Calculated properties

Within the study of a defect (r2SCAN+rVV10, against HSE06's band edges), interstitial N in CsBiHgSe3 in Cmcm is found to have a defect's formation energy in mid-gap, under the growth that favours it of 3.82 eV and an interstitial's formation energy in mid-gap, from its element of 2.79 eV. The fluorine interstitial in BaCaSi in Pnma was studied in the study of a defect (r2SCAN, against HSE06's band edges), where its defect's formation energy in mid-gap, under the growth that favours it equals 1.09 eV and its interstitial's formation energy in mid-gap, from its element equals -5.01 eV. The cobalt interstitial in beta-tin monosulfide was studied in the study of a defect (r2SCAN+rVV10, against HSE06's band edges), where its defect's formation energy in mid-gap, under the growth that favours it equals 1.10 eV and its interstitial's formation energy in mid-gap, from its element equals 0.85 eV. Al on Ge's site in K2NiF4-type Ca2GeO4 in I4/mmm was studied in the study of a defect (r2SCAN, against HSE06's band edges, with one trapped carrier's self-interaction removed), where its defect's formation energy in mid-gap, under the growth that favours it equals -1.26 eV. Within the study of a defect (r2SCAN+rVV10, against HSE06's band edges), a silicon substitutional on sulfur in cinnabar (mercury sulfide) in P3_221 is found to have a defect's formation energy in mid-gap, under the growth that favours it of 3.02 eV. The cobalt interstitial in Sb2AsS2 in C2/m was studied in the study of a defect (r2SCAN+rVV10, against HSE06's band edges), where its defect's formation energy in mid-gap, under the growth that favours it equals 1.87 eV and its interstitial's formation energy in mid-gap, from its element equals 0.82 eV. Within the study of a defect (r2SCAN+rVV10, against HSE06's band edges), the silver interstitial in MgHg2S3 in Imm2 is found to have a defect's formation energy in mid-gap, under the growth that favours it of 0.51 eV and an interstitial's formation energy in mid-gap, from its element of 0.51 eV. Within the study of a defect (r2SCAN, against HSE06's band edges), a gallium substitutional on silicon in wurtzite silicon carbide is found to have a defect's formation energy in mid-gap, under the growth that favours it of 1.12 eV. The iron interstitial in AlSiCN in P3m1 was studied in the study of a defect (r2SCAN, against HSE06's band edges), where its defect's formation energy in mid-gap, under the growth that favours it equals 5.83 eV and its interstitial's formation energy in mid-gap, from its element equals 5.74 eV. Within the study of a defect (r2SCAN, against HSE06's band edges), the argon interstitial in CaSi2B2O8 in Pnma is found to have a defect's formation energy in mid-gap, under the growth that favours it of 3.62 eV and an interstitial's formation energy in mid-gap, from its element of 3.62 eV. The silver interstitial in CaSi2O5 in P-1 was studied in the study of a defect (r2SCAN, against HSE06's band edges), where its defect's formation energy in mid-gap, under the growth that favours it equals 5.10 eV and its interstitial's formation energy in mid-gap, from its element equals 5.10 eV. Within the study of a defect (r2SCAN, against HSE06's band edges), interstitial Fe in SnS2 in Fd-3m is found to have a defect's formation energy in mid-gap, under the growth that favours it of -0.25 eV and an interstitial's formation energy in mid-gap, from its element of -0.93 eV. The iron interstitial in GeSi7 in P-43m was studied in the study of a defect (r2SCAN, against HSE06's band edges), where its defect's formation energy in mid-gap, under the growth that favours it equals 2.47 eV and its interstitial's formation energy in mid-gap, from its element equals 1.62 eV. Co on Cu's site in Cu3In2GaSe6 in C2 was studied in the study of a defect (r2SCAN, against HSE06's band edges), where its defect's formation energy in mid-gap, under the growth that favours it equals 0.04 eV. Within the study of a defect (r2SCAN, against HSE06's band edges), the palladium interstitial in Ag2AlBS4 in I-4 is found to have a defect's formation energy in mid-gap, under the growth that favours it of 1.83 eV and an interstitial's formation energy in mid-gap, from its element of 1.37 eV. Within the study of a defect (r2SCAN+rVV10, against HSE06's band edges), Ni on Ge's site in MgGeSb2 in I-42d is found to have a defect's formation energy in mid-gap, under the growth that favours it of 1.75 eV. Within the study of a defect (r2SCAN, against HSE06's band edges), interstitial O in β-FeP4 in C2/c is found to have a defect's formation energy in mid-gap, under the growth that favours it of 1.61 eV and an interstitial's formation energy in mid-gap, from its element of -1.37 eV. Pd on In's site in InGa3N4 in Cm was studied in the study of a defect (r2SCAN, against HSE06's band edges), where its defect's formation energy in mid-gap, under the growth that favours it equals 5.08 eV. Within the study of a defect (r2SCAN+rVV10, against HSE06's band edges), Si on S's site in Mg4Se3S in R3m is found to have a defect's formation energy in mid-gap, under the growth that favours it of 2.72 eV. Within the study of a defect (r2SCAN, against HSE06's band edges), interstitial Ni in MgAl2GeN4 in I-42m is found to have a defect's formation energy in mid-gap, under the growth that favours it of 4.77 eV and an interstitial's formation energy in mid-gap, from its element of 4.27 eV. A zinc substitutional on aluminum in ScAl3N4 in Amm2 was studied in the study of a defect (r2SCAN, against HSE06's band edges), where its defect's formation energy in mid-gap, under the growth that favours it equals 1.27 eV. Within the study of a defect (r2SCAN, against HSE06's band edges), Na on Hg's site in AgCuHgSiSe4 in I-4 is found to have a defect's formation energy in mid-gap, under the growth that favours it of 0.48 eV. The iron interstitial in Cu2HgSnTeS3 in Cm was studied in the study of a defect (r2SCAN, against HSE06's band edges), where its defect's formation energy in mid-gap, under the growth that favours it equals 1.49 eV and its interstitial's formation energy in mid-gap, from its element equals 1.00 eV. Within the study of a defect (r2SCAN, against HSE06's band edges), the carbon interstitial in 9R-barium metasilicate is found to have a defect's formation energy in mid-gap, under the growth that favours it of 4.39 eV.